Computed values

thermal ALD of Al<sub>3</sub>Ti on Al-terminated Al<sub>3</sub>Ti(110) using Ti(C<sub>6</sub>H<sub>6</sub>)<sub>2</sub>, AlI<sub>3</sub> and H<sub>2</sub> in sequence (doses: 10 Pa for 2 s then 100 Pa for 10 s then 100 Pa for 10 s, with 5 s purges) was studied in a mean-field microkinetic model on rev-vdW-DF2 (worse than guessing on published processes) (remark: this model missed its lab check; the model has no sink for the precursor's carbon, so any that stays limits growth; no growth of Al3Ti, with solid TiC favoured; that may be false, as this functional puts deposition too far uphill; the lack of growth may be false, as a ligand can't leave in the model), where its net Al growth per cycle (100 °C) equals 0.00 atoms/nm² and its net Ti growth per cycle (100 °C) equals 0.00 atoms/nm².
thermal ALD of CuAl2 on Al-terminated θ-CuAl2(001) from Cu(acac)2, then Al(N(CH3)2)3, then H2 (doses: 10 Pa for 2 s then 100 Pa for 10 s then 100 Pa for 10 s, with 5 s purges, acac: acetylacetonate) was studied in a mean-field microkinetic model on RPBE//rev-vdW-DF2 (worse than guessing on published processes) (remark: this model missed its lab check; the precursor already loosens a ligand as it lands; the model has no sink for the precursor's carbon, so any that stays limits growth; saturation is unsure, as dense layers rebuild the surface; no growth of CuAl2, with solid Al2O3 favoured; that may be false, as this functional puts deposition too far uphill; not yet steady), where its net Al growth per cycle (100 °C) equals 0.00 atoms/nm² and its net Cu growth per cycle (100 °C) equals 0.00 atoms/nm².
Within a mean-field microkinetic model on r2SCAN+rVV10//rev-vdW-DF2 (worse than guessing on published processes), thermal ALD of RhAl on Al/Rh-terminated RhAl(110) from RhCp(CO)2, then AlCl3, then H2 (doses: 10 Pa for 2 s then 100 Pa for 10 s then 100 Pa for 10 s, with 5 s purges) (remark: this model missed its lab check; the model has no sink for the precursor's carbon, so any that stays limits growth; self-limited growth, off the film's composition, with solid C favoured; not yet steady) is found to have a net Al growth per cycle (100 °C) of 0.00 atoms/nm² and a net Rh growth per cycle (100 °C) of 0.50 atoms/nm².
Within a mean-field microkinetic model on optB88-vdW//rev-vdW-DF2 (worse than guessing on published processes), a TiBr<sub>4</sub>/purge/Al(CH<sub>3</sub>)<sub>2</sub>Cl/purge/H<sub>2</sub>/purge thermal ALD cycle for TiAl on γ-TiAl(110) (Al-terminated) (doses: 10 Pa for 2 s then 100 Pa for 10 s then 100 Pa for 10 s, with 5 s purges) (remark: this model missed its lab check; saturation is unsure, as dense layers rebuild the surface; no growth of TiAl, with solid TiC favoured; that may be false, as this functional puts deposition too far uphill; the outcome rests on a by-product's vapour pressure, which is very unsure) is found to have a net Al growth per cycle (200 °C) of 0.00 atoms/nm² and a net Ti growth per cycle (200 °C) of 0.00 atoms/nm².
Within a mean-field microkinetic model on optB88-vdW//rev-vdW-DF2 (worse than guessing on published processes), thermal ALD of Al3Sc on Al/Sc-terminated Al3Sc(111) from Sc(acac)3, then Al(N(CH3)2)3, then H2 (doses: 10 Pa for 2 s then 100 Pa for 10 s then 100 Pa for 10 s, with 5 s purges, acac: acetylacetonate) (remark: this model missed its lab check; the model has no sink for the precursor's carbon, so any that stays limits growth; saturation is unsure, as dense layers rebuild the surface; no growth of Al3Sc, with solid AlN favoured; that may be false, as this functional puts deposition too far uphill; not yet steady) is found to have a net Al growth per cycle (300 °C) of 0.0077 atoms/nm², a net Sc growth per cycle (300 °C) of 0.00 atoms/nm², a net Al growth per cycle (400 °C) of 0.021 atoms/nm² and a net Sc growth per cycle (400 °C) of 0.0072 atoms/nm².
Within a mean-field microkinetic model on optB88-vdW//rev-vdW-DF2 (worse than guessing on published processes), thermal IrAl ALD (starting surface: Al/Ir-terminated IrAl(110), precursor order: Ir(CH<sub>2</sub>CHCH<sub>2</sub>)(CO)<sub>3</sub>, AlH<sub>3</sub>(N(CH<sub>3</sub>)<sub>3</sub>)) (doses: 10 Pa for 2 s then 100 Pa for 10 s, with 5 s purges) (remark: this model missed its lab check; growth from the precursor alone may be false; the model has no sink for the precursor's carbon, so any that stays limits growth; the cycles deposit an excess of the co-reactant's metal, off the film's composition, with solid AlN favoured; the co-reactant alone keeps depositing its own metal) is found to have a net Al growth per cycle (300 °C) of 460000 atoms/nm² and a net Ir growth per cycle (300 °C) of 2.0 atoms/nm².
thermal ALD of Al<sub>3</sub>Ta on Al-terminated Al<sub>3</sub>Ta(110) using Ta(CH<sub>3</sub>O)<sub>5</sub>, AlI<sub>3</sub> and H<sub>2</sub> in sequence (doses: 10 Pa for 2 s then 100 Pa for 10 s then 100 Pa for 10 s, with 5 s purges) was studied in a mean-field microkinetic model on optB88-vdW//rev-vdW-DF2 (worse than guessing on published processes) (remark: this model missed its lab check; the model has no sink for the precursor's carbon, so any that stays limits growth; saturation is unsure, as dense layers rebuild the surface; no growth of Al3Ta, with solid TaC favoured; that may be false, as this functional puts deposition too far uphill), where its net Al growth per cycle (300 °C) equals 0.00 atoms/nm² and its net Ta growth per cycle (300 °C) equals 0.032 atoms/nm².
Within a mean-field microkinetic model on rev-vdW-DF2 (worse than guessing on published processes), the Co(acac)3/Al(CH<sub>3</sub>)<sub>2</sub>Cl/H<sub>2</sub> thermal ALD process for CoAl on Al/Co-terminated CoAl(110) (doses: 10 Pa for 2 s then 100 Pa for 10 s then 100 Pa for 10 s, with 5 s purges, acac: acetylacetonate) (remark: this model missed its lab check; the model has no sink for the precursor's carbon, so any that stays limits growth; self-limited growth) is found to have a net Al growth per cycle (400 °C) of 0.69 atoms/nm² and a net Co growth per cycle (400 °C) of 0.67 atoms/nm².
thermal ALD of RuAl on Al-terminated RuAl(100) from Ru(Me-amd)2(CO)2, then AlH3(N(CH3)3) (doses: 10 Pa for 2 s then 100 Pa for 10 s, with 5 s purges, Me-amd: N,N'-dimethylacetamidinate) was studied in a mean-field microkinetic model on r2SCAN+rVV10//rev-vdW-DF2 (worse than guessing on published processes) (remark: this model missed its lab check; depends on steps whose barriers are unknown; growth from the precursor alone may be false; the precursor already loosens a ligand as it lands; the model has no sink for the precursor's carbon, so any that stays limits growth; some by-products' volatility is assumed; no growth of RuAl, with solid C favoured; that may be false, as this functional puts deposition too far uphill), where its net Al growth per cycle (100 °C) equals 0.00 atoms/nm² and its net Ru growth per cycle (100 °C) equals 0.00 atoms/nm².
Within a mean-field microkinetic model on rev-vdW-DF2 (worse than guessing on published processes), thermal ALD of NiAl on Al/Ni-terminated NiAl(110) from Ni(iPr-dad)2, then Al(C2H5)3 (doses: 10 Pa for 2 s then 100 Pa for 10 s, with 5 s purges, iPr-dad: 1,4-diisopropyl-1,4-diazabutadiene) (remark: this model missed its lab check; the model has no sink for the precursor's carbon, so any that stays limits growth; no growth of NiAl, with solid C favoured; that may be false, as this functional puts deposition too far uphill) is found to have a net Al growth per cycle (100 °C) of 0.00 atoms/nm² and a net Ni growth per cycle (100 °C) of 0.00 atoms/nm².